LAK run on ordered PbGe0.25Si1.75 (P3m1, no. 156), external pressure of 4 GPa (remark: doubtful: the cell's symmetry or starting geometry may have kept it from a lower structure) finished: density of states within about 0.4 eV of the Fermi level = 0.384 states/eV per atom
vdW-DF2 run on CoNbSi4Ti2 (Pmmm, no. 47) (remark: doubtful: it relaxed to a cell whose proportions differ from the given one's by over 8%) finished: volume = 15 Å³/atom
DFT (PBEsol) run on VCr2InB4 (Pmmm) finished: lowest optical phonon at the zone centre (negative if imaginary) = 96.88 cm⁻¹
r2SCAN+D3(BJ) run on S2Se3TeW3 (Cm, no. 8), under +4.5% shear between [100] and [010] finished: hole mass (harmonic mean over directions) = 0.799 m_e, median energy of the optical transitions = 4.202 eV, energy relative to the unstrained cell = 10.46 meV/atom, shear stress = 3.624 GPa
HISS run on LaPb2PtSi (I4mm, no. 107) finished: lowest optical phonon at the zone centre (negative if imaginary) = 51.73 cm⁻¹
DFT (PBEsol) run on KAg2TlSe2 (P-3m1) (remark: without LO-TO splitting) finished: top optical phonon = 159 cm-1
PET-MAD-S 1.6 (machine-learned potential) run on C2SeSn4Te (P-6m2, no. 187) finished: energy of formation = 0.7 eV/atom
WC run on GeHf5N8 (F-43m, no. 216) finished: volume = 13 Å³/atom